First-principles data

La3Nb2N6 [I4/mmm], r2SCAN structure / r2SCAN + spin-orbit coupling + Boltzmann transport with a constant mean free path (remark: the same calculation in r2SCAN missed its lab check; so anisotropic that a polycrystal's value can lie far from the mean; numerically unsure, as it hardly conducts in one direction) / Hall carrier density at 295 K from the absolute value of the average Hall coefficient: 0.360 ×10²² cm⁻³
C14 HfAl2 [P63/mmc], r2SCAN structure / r2SCAN + Boltzmann transport with a constant mean free path (remark: this method missed its lab check; the bands' parts of the mean Hall coefficient nearly cancel, so unequal scattering could change even its sign) / Hall carrier density at 295 K from the absolute value of the average Hall coefficient: 0.766 ×10²² cm⁻³ / carrier Hall mobility normalised to a mean free path of 1 nm at 295 K: 2.06 cm²/(V s)
NiHg4 [Im-3m], r2SCAN-optimized geometry / r2SCAN + Boltzmann transport with a constant mean free path (remark: this method missed its lab check) / Hall carrier density at 295 K from the absolute value of the average Hall coefficient: 0.887 ×10²² cm⁻³ / carrier Hall mobility normalised to a mean free path of 1 nm at 295 K: 2.84 cm²/(V s)
TiIrGe [Pnma], r2SCAN structure, axes b < a < c / LAK + Boltzmann transport with a constant mean free path (remark: the same calculation in r2SCAN missed its lab check) / Hall carrier density at 295 K from the absolute value of the average Hall coefficient: 12.2 ×10²² cm⁻³ / carrier Hall mobility normalised to a mean free path of 1 nm at 295 K: 0.299 cm²/(V s)
Lu5In3 [P6_3/mcm], r2SCAN-optimized geometry / PBEsol + Boltzmann transport with a constant mean free path (remark: the same calculation in r2SCAN missed its lab check; a lower, magnetic state may exist) / Hall carrier density at 295 K from the absolute value of the average Hall coefficient: 2.00 ×10²² cm⁻³ / carrier Hall mobility normalised to a mean free path of 1 nm at 295 K: 1.23 cm²/(V s)
Ca2Pd3Ge [R-3m], r2SCAN-optimized geometry / LAK + Boltzmann transport with a constant mean free path (remark: the same calculation in r2SCAN missed its lab check) / Hall carrier density at 295 K from the absolute value of the average Hall coefficient: 4.29 ×10²² cm⁻³ / carrier Hall mobility normalised to a mean free path of 1 nm at 295 K: 0.582 cm²/(V s)
MoCo2B4 [Immm], crystal structure from r²SCAN, cell edges a, b, c in order of increasing length / HSE06 + Boltzmann transport with a constant mean free path (remark: the same calculation in r2SCAN missed its lab check) / Hall carrier density at 295 K from the absolute value of the average Hall coefficient: 4.12 ×10²² cm⁻³ / carrier Hall mobility normalised to a mean free path of 1 nm at 295 K: 1.03 cm²/(V s)
B82-Zr2Al [P6_3/mmc], r2SCAN-optimized geometry / r2SCAN + spin-orbit coupling + Boltzmann transport with a constant mean free path (remark: the same calculation in r2SCAN missed its lab check) / Hall carrier density at 295 K from the absolute value of the average Hall coefficient: 5.66 ×10²² cm⁻³ / carrier Hall mobility normalised to a mean free path of 1 nm at 295 K: 0.867 cm²/(V s)
YPdTl [P-62m], r2SCAN-optimized geometry / r2SCAN + Boltzmann transport with a constant mean free path (remark: this method missed its lab check; the bands' parts of the mean Hall coefficient nearly cancel, so unequal scattering could change even its sign; so anisotropic that a polycrystal's value can lie far from the mean) / Hall carrier density at 295 K from the absolute value of the average Hall coefficient: 3.39 ×10²² cm⁻³ / carrier Hall mobility normalised to a mean free path of 1 nm at 295 K: 1.01 cm²/(V s)
Li2BaMg2Si2 [R-3m], r2SCAN structure / PBEsol + Boltzmann transport with a constant mean free path (remark: the same calculation in r2SCAN missed its lab check; it has a gap, or nearly one, in some functional, so may be no metal) / Hall carrier density at 295 K from the absolute value of the average Hall coefficient: 0.466 ×10²² cm⁻³ / carrier Hall mobility normalised to a mean free path of 1 nm at 295 K: 1.48 cm²/(V s)
La3HfBi5 [P63/mcm], r2SCAN structure / HSE06 + Boltzmann transport with a constant mean free path (remark: the same calculation in r2SCAN missed its lab check; without dispersion, so weakly bound layers or chains may lie too far apart; so anisotropic that a polycrystal's value can lie far from the mean) / Hall carrier density at 295 K from the absolute value of the average Hall coefficient: 0.874 ×10²² cm⁻³ / carrier Hall mobility normalised to a mean free path of 1 nm at 295 K: 1.72 cm²/(V s)
Y5Ge4 [Cmce], r2SCAN-optimized geometry with lattice parameters b < c < a / LAK + Boltzmann transport with a constant mean free path (remark: the same calculation in r2SCAN missed its lab check; so anisotropic that a polycrystal's value can lie far from the mean) / Hall carrier density at 295 K from the absolute value of the average Hall coefficient: 0.890 ×10²² cm⁻³ / carrier Hall mobility normalised to a mean free path of 1 nm at 295 K: 1.99 cm²/(V s)
ZrIn2 [I4_1/amd], r2SCAN-optimized geometry / PBEsol + Boltzmann transport with a constant mean free path (remark: the same calculation in r2SCAN missed its lab check) / Hall carrier density at 295 K from the absolute value of the average Hall coefficient: 4.38 ×10²² cm⁻³ / carrier Hall mobility normalised to a mean free path of 1 nm at 295 K: 0.632 cm²/(V s)
LaAl4 [I4/mmm], r2SCAN-optimized geometry / r2SCAN + Boltzmann transport with a constant mean free path (remark: this method missed its lab check) / Hall carrier density at 295 K from the absolute value of the average Hall coefficient: 2.27 ×10²² cm⁻³ / carrier Hall mobility normalised to a mean free path of 1 nm at 295 K: 2.07 cm²/(V s)
TiRuSi [Ima2], r2SCAN-optimized geometry with lattice parameters c < a < b / r2SCAN + Boltzmann transport with a constant mean free path (remark: this method missed its lab check; the bands' parts of the mean Hall coefficient nearly cancel, so unequal scattering could change even its sign; so anisotropic that a polycrystal's value can lie far from the mean) / Hall carrier density at 295 K from the absolute value of the average Hall coefficient: 3.60 ×10²² cm⁻³ / carrier Hall mobility normalised to a mean free path of 1 nm at 295 K: 0.499 cm²/(V s)
lacunar spinel GaNb4S8, r2SCAN-optimized geometry / HSE06 + Boltzmann transport with a constant mean free path (remark: the same calculation in r2SCAN missed its lab check) / Hall carrier density at 295 K from the absolute value of the average Hall coefficient: 0.663 ×10²² cm⁻³ / carrier Hall mobility normalised to a mean free path of 1 nm at 295 K: 2.18 cm²/(V s)